[OFR2] trigonal Zr6Bi2As (P31m, #157), P_Bi, substituted fraction x = 1/6: density of states within about 0.4 eV of the Fermi level = 0.778 states/eV per atom
[r2SCAN meta-GGA] trigonal Ti3Fe8Al (P3m1, #156), V_Ti (q = 0) (next to 12 Fe and 4 Ti), 36-site supercell (remark: doubtful): density of states within about 0.4 eV of the Fermi level = 0.641 states/eV per atom, spin polarisation near the Fermi level = -25.60 %, net spin moment of the cell = 42.06 μB, largest spin moment on one atom = 2.497 μB
[HSE12s] cubic ScRuNiZn (F-43m, #216), Nb_Sc, substituted fraction x = 1/8: density of states within about 0.4 eV of the Fermi level = 0.360 states/eV per atom
[r2SCAN meta-GGA] Hf6VBi2 (P31m), Cd substituting for Bi, 1 in 6: density of states within about 0.4 eV of the Fermi level = 0.738 states/eV per atom
[HSE06 hybrid DFT] orthorhombic Zr3TaN2 (Cmcm, #63), V_N (q = 0) (next to 1 Ta and 5 Zr), 24-site supercell: density of states within about 0.4 eV of the Fermi level = 0.387 states/eV per atom
[SCAN] trigonal Ta2CN (P-3m1, #164), V_C (q = 0), 32-site supercell: density of states within about 0.4 eV of the Fermi level = 0.398 states/eV per atom
[HSE06 hybrid DFT] tetragonal In3BiTe4 (I4/mmm, #139), V_Bi (q = 0), 32-site supercell: density of states within about 0.4 eV of the Fermi level = 0.424 states/eV per atom
[DFT (PBEsol)] orthorhombic TiTaCo4Pt2 (Pmm2, #25): density of states within about 0.4 eV of the Fermi level = 0.796 states/eV per atom, spin polarisation near the Fermi level = -40.29 %, largest spin moment on one atom = 1.071 μB
[DFT-LDA] cubic MgIrRhAl (F-43m, #216), Al_Rh (q = 0), 32-site supercell: density of states within about 0.4 eV of the Fermi level = 0.240 states/eV per atom
[HSE06 hybrid DFT] monoclinic Ti3Pt4Si4 (C2/m, #12), V_Ti (q = 0) (14-fold site), 33-site supercell: density of states within about 0.4 eV of the Fermi level = 0.288 states/eV per atom
[r2SCAN meta-GGA] orthorhombic CaScNi2Al4 (Amm2, #38): density of states within about 0.4 eV of the Fermi level = 0.457 states/eV per atom
[r2SCAN meta-GGA] cubic TiPtCuAl (F-43m, #216), H_i (q = 0), 32-site supercell: density of states within about 0.4 eV of the Fermi level = 0.317 states/eV per atom
[GFN1-xTB (tight binding)] rhombohedral Ge2Si7C (R3m, #160), V_Si (q = 0) (site 1 of 7), 30-site supercell: density of states within about 0.4 eV of the Fermi level = 0.330 states/eV per atom
[HISS] MgY8S4 (C2/m), neutral Mg-on-Y antisite (site 1 of 2), 26-atom cell: density of states within about 0.4 eV of the Fermi level = 0.523 states/eV per atom
[r2SCAN meta-GGA] Cu3Au-type PtCu3, Ga_Pt, substituted fraction x = 1/8: density of states within about 0.4 eV of the Fermi level = 0.304 states/eV per atom
[SOGGA] orthorhombic Sr8Pd12Cu4SnSb15 (Imm2, #44): density of states within about 0.4 eV of the Fermi level = 0.406 states/eV per atom